{"compound": "cadmium hafnate", "space_group": "#155", "method": "PBE", "average volume per atom [Å³ per atom]": 13.6}
{"compound": "MgHfTiO5", "space_group": "#38", "system": "-1% equibiaxial strain in (100)", "method": "r2SCAN", "calculated direct band gap [eV]": 3.666}
{"compound": "MnFePt6", "space_group": "#123", "method": "LDA", "net spin moment [Bohr magnetons per atom]": 1.04}
{"compound": "VReS4", "system": "sheet, uniaxially strained by +1.5% along a shortest lattice vector", "method": "PBE", "strain energy per atom [meV per atom]": 2.161, "2D uniaxial stress σ (positive in tension) [N/m]": 1.752}
{"compound": "SrLaPd4As4", "space_group": "#12", "method": "PBEsol", "a-axis length [Å]": 11.17, "b lattice parameter [Å]": 4.317, "c-axis lattice parameter [Å]": 8.638, "calculated density [g/cc]": 8.228, "mean NN distance [Å]": 2.672, "angle between the a and c axes of the conventional cell [degrees]": 112.8}
{"compound": "Tl3Al", "space_group": "P-6m2", "method": "LDA (VWN)", "remark": "doubtful", "density of states within about 0.2 eV of the Fermi energy [states/eV per atom]": 0.386, "⟨vF⟩ [10⁵ m/s]": 8.081}
{"compound": "MgZnO2", "space_group": "#160", "system": "+1.2% equibiaxial strain in (0001)", "method": "PBEsol", "remark": "doubtful", "direction-averaged hole mass mh (harmonic mean) [m_0]": 0.683}
{"compound": "GeHf5N8", "space_group": "#166", "method": "PBE", "direction-averaged hole mass mh (harmonic mean) [m_0]": 0.625}